Rb3K2LiBi2 (R-3m) by MACE-MPA-0 (machine-learned potential) → elastic constant C44 2.96 GPa, VRH Poisson's ratio 0.320